Calculated properties

r²SCAN+rVV10 predicts that LaAsTe(101) [Pnma] with a WB(112) [I4_1/amd] overlayer has a shortest nearest-neighbour distance across the interface of 2.70 Å and an interface dipole barrier of 1.06 eV.

HSE06 with r²SCAN's spin-orbit shift gives WSi2N4/GaSe bilayer a theoretical band gap Eg of GaSe of 2.983 eV and a theoretical band gap Eg of WSi2N4 of 2.730 eV.

r²SCAN+rVV10 with HSE06 band edges gives the HfSe3(001) [P2_1/m]/LaAlO3(110) [Pm-3m] heterojunction a VBM of HfSe3 relative to LaAlO3 of 1.34 eV and a CBM of HfSe3 relative to LaAlO3 of -2.70 eV.

r2SCAN meta-GGA predicts that a crystalline IrW gate on HfO2, with 4.5 O/nm² at the interface (remark: a learned potential made the glass) has a metal work function after separation from the dielectric of 5.881 eV and a rigid work of separation of 2.976 J m⁻².